HfZrSn$_{2}$S$_{8}$ in I$\bar{4}$m2, no. 119, neutral tin vacancy (V$_{\mathrm{Sn}}$) (site 1 of 2), 24-atom cell, from the pure elements / PET-OMat-S+D3(BJ) (machine-learned potential) / formation enthalpy: 3.53 eV
Mn$_{2}$Pd$_{7}$Sn$_{3}$ in I4/mmm, no. 139, neutral palladium vacancy (V$_{\mathrm{Pd}}$) (next to 8 Pd and 6 Sn), 24-atom cell, from the pure elements / DFT-PBEsol (remark: doubtful: it relaxed to a cell whose proportions differ from the given one's by over 8%) / formation enthalpy: 1.05 eV
TiTaIr2Co4 in Pmm2, neutral Co vacancy (site 1 of 4), 32-atom cell, from the pure elements / r2SCAN+rVV10 / formation enthalpy: 2.41 eV
Pb$_{7}$SSe$_{5}$Te in Cm, no. 8, neutral selenium vacancy (V$_{\mathrm{Se}}$) (site 2 of 5), 42-atom cell, from the pure elements / BEEF-vdW (remark: doubtful: it includes the strain energy of another functional's geometry) / formation enthalpy: 2.22 eV
Ir$_{6}$Zn$_{5}$Ge in Cmmm, no. 65, neutral antisite germanium on the zinc sublattice (Ge$_{\mathrm{Zn}}$) (site 3 of 3), 36-atom cell, from the pure elements / MS-PBEl (remark: doubtful: it includes the strain energy of another functional's geometry) / formation enthalpy: -0.91 eV
Mg$_{4}$Pd$_{3}$ in R$\bar{3}$, no. 148, neutral palladium vacancy (V$_{\mathrm{Pd}}$), 28-atom cell, Mg-rich / DFT-HSE06 (remark: doubtful: it includes the strain energy of another functional's geometry) / formation enthalpy: 0.11 eV
La$_{3}$HfSb$_{5}$ in P6$_{3}$/mcm, no. 193, neutral antimony vacancy (V$_{\mathrm{Sb}}$) (7-fold site), 36-atom cell, from the pure elements / MACE-MPA-0 (machine-learned potential) / formation enthalpy: 2.12 eV
SnGeSi10 in P3m1, neutral Ge-on-Si antisite (site 5 of 10), 48-atom cell, from the pure elements / DFT-HSE06 (remark: doubtful: it includes the strain energy of another functional's geometry) / formation enthalpy: 0.00 eV
Cd$_{4}$SnS$_{5}$ in I4/mmm, no. 139, neutral sulfur vacancy (V$_{\mathrm{S}}$) (next to 2 Cd and 4 Sn), 50-atom cell, from the pure elements / PET-OMat-S (machine-learned potential) / formation enthalpy: 1.21 eV
TiPt$_{3}$S$_{8}$ in P$\bar{3}$m1, no. 164, neutral titanium vacancy (V$_{\mathrm{Ti}}$), 48-atom cell, from the pure elements / HSE06+D3(BJ) (remark: doubtful: it includes the strain energy of another functional's geometry) / formation enthalpy: 9.12 eV
NaSr2InBr6 in R3, neutral Sr vacancy (site 1 of 2), 30-atom cell, from the pure elements / rev-vdW-DF2 (remark: doubtful: it includes the strain energy of another functional's geometry) / formation enthalpy: 5.37 eV
Sc$_{6}$InS$_{4}$ in P2$_{1}$/m, no. 11, neutral antisite indium on the sulfur sublattice (In$_{\mathrm{S}}$) (site 2 of 2), 44-atom cell, from the pure elements / BEEF-vdW (remark: doubtful: it includes the strain energy of another functional's geometry) / formation enthalpy: 4.52 eV
Hf$_{2}$Zr$_{2}$S$_{3}$Se$_{5}$ in P1, no. 1, neutral sulfur vacancy (V$_{\mathrm{S}}$) (site 2 of 3), 48-atom cell, from the pure elements / MS0 (remark: doubtful: it includes the strain energy of another functional's geometry) / formation enthalpy: 3.37 eV
Hf$_{2}$NbS$_{3}$Te$_{3}$ in P3m1, no. 156, neutral native hafnium interstitial (Hf$_{\mathrm{i}}$), 36-atom cell, from the pure elements / r2SCAN+D3(BJ) / formation enthalpy: -1.71 eV
Sn$_{6}$GeSi$_{3}$ in R3m, no. 160, neutral silicon vacancy (V$_{\mathrm{Si}}$) (next to 3 Si and 1 Sn), 30-atom cell, from the pure elements / PET-OMat-S (machine-learned potential) / formation enthalpy: 1.51 eV
LaScNi$_{10}$ in Pmmm, no. 47, neutral antisite lanthanum on the nickel sublattice (La$_{\mathrm{Ni}}$) (site 1 of 5), 24-atom cell, from the pure elements / DFT-r2SCAN / formation enthalpy: 1.95 eV